DFT results

Formula & System & Theory & Remark & Reaction barrier referenced to the separately adsorbed reactants [eV] \\
\hline
TaCl$_5$(ad) + Al(CH$_3$CH(CH$_2$)CH$_3$)2(ad) → TaCl$_4$(ad) + Al(CH$_3$CH(CH$_2$)CH$_3$)2Cl(ad) on Al$_3$Ta(110) (Al-terminated) & - & r2SCAN+rVV10//rev-vdW-DF2 & the same calculation in rev-vdW-DF2 missed its lab check; a lower minimum lies just before the saddle & 0.29 \\
the reaction cyclo[CCCH2CHCHCCH2CH]* + O* → cyclo[CCCH2CHCHCCHCH]* + OH* on Rh(111) & - & RPBE//rev-vdW-DF2 & - & 1.27 \\
Si$_2$H$_6$* + Cl* → SiH$_3$SiH$_2$* + HCl* on the Si-terminated IrSi(011) surface (b < a < c) & - & r2SCAN+rVV10//rev-vdW-DF2 & the same calculation in rev-vdW-DF2 missed its lab check & 1.25 \\
reaction MoCp2Cl2* + O* → Mo(cyclo[CCHCHCHCH])CpCl2* + OH* on Mo(110) & - & r2SCAN+rVV10//rev-vdW-DF2 & the same calculation in rev-vdW-DF2 missed its lab check; the path may rise further; the barrier may be far too high, as the path may not begin at the reactant's lowest pose; only an estimate, as no saddle converged; further bonds break past the saddle & 0.71 \\
Ru(0001) surface reaction step Al(CH$_3$)$_3$F(s) + RuOF$_3$(s) → Al(CH$_3$)$_2$F(s) + RuO(CH$_3$)F$_3$(s), with (s) denoting an adsorbed surface species & - & rev-vdW-DF2 & this method missed its lab check; a bond is so stretched that an adsorbate may be little more than its pieces; a pose with a barely broken bond is lower; the barrier may be far too high, as the path may not begin at the reactant's lowest pose; the path may not begin at the reactant's pose; only an estimate, as no saddle converged; a reactant or product has no intact minimum & 2.21 \\
reaction dmap* + O* → CH3N(CH2)CH2CH(CH3)O* + OH* on Ni(111) & dmap: 1-dimethylamino-2-propoxide & optB88-vdW//rev-vdW-DF2 & the same calculation in rev-vdW-DF2 missed its lab check & 1.55 \\
cyclo[CCCH$_2$CH$_2$CCH(O)CH$_2$CH$_2$]* + O* → cyclo[CCCH$_2$CH$_2$CH(O)CCHCH$_2$]* + OH* on Ir(211) & - & RPBE//rev-vdW-DF2 & - & 1.75 \\
surface reaction Si$_3$H$_8$* + F* → SiH$_3$SiH$_2$SiH$_2$* + HF* on the Si-terminated Mo$_3$Si(110) surface & - & rev-vdW-DF2 & this method missed its lab check & 1.60 \\
NH$_3$* + F* → NH$_2$* + HF* on Si-terminated tetragonal MoSi$_2$(112) & - & r2SCAN+rVV10//rev-vdW-DF2 & the same calculation in rev-vdW-DF2 missed its lab check; the top lies below the separated reactants or products & 1.28 \\
surface reaction TiCl$_4$* + H* → TiCl$_3$* + HCl* on the Al-terminated Al$_3$Ti(110) surface & - & rev-vdW-DF2 & this method missed its lab check & 1.89 \\
surface reaction NH$_3$(ads) + I(ads) → NH$_2$(ads) + HI(ads) on Si-terminated TiSi(210) (lattice parameters b < c < a) & - & optB88-vdW//rev-vdW-DF2 & the same calculation in rev-vdW-DF2 missed its lab check; a lower minimum lies just before the saddle & 1.67 \\
the reaction NH* + O* → OH* + N* on Ni/Si-terminated NiSi(010) (axes b < a < c) & - & r2SCAN+rVV10//rev-vdW-DF2 & the same calculation in rev-vdW-DF2 missed its lab check & 1.70 \\
elementary step acac* + O* → CH$_3$C(O)CHC(CH$_2$)O* + OH* on the (111) surface of platinum & acac: acetylacetonate & RPBE//rev-vdW-DF2 & the barrier may be too low, as DFT didn't follow the whole path & 0.90 \\
reaction TiNI$_3$* + H* → TiNI$_2$* + HI* on the N/Ti-terminated TiN(100) surface & - & rev-vdW-DF2 & this method missed its lab check & 1.43 \\
reaction Ta((CH3)3CNH)(NH)* + H* → Ta(NH)* + (CH3)3CNH2* on N-terminated ε-TaN(10-11) & - & optB88-vdW//rev-vdW-DF2 & the same calculation in rev-vdW-DF2 missed its lab check; the saddle is only one stage's, and another may be higher; DFT didn't follow the whole path & 2.92 \\
reaction CH$_3$NCH$_2$* + O* → CH$_3$NCH* + OH* on the Cu(111) surface & - & r2SCAN+rVV10//rev-vdW-DF2 & the same calculation in rev-vdW-DF2 missed its lab check; a lower minimum lies just before the saddle & 0.76 \\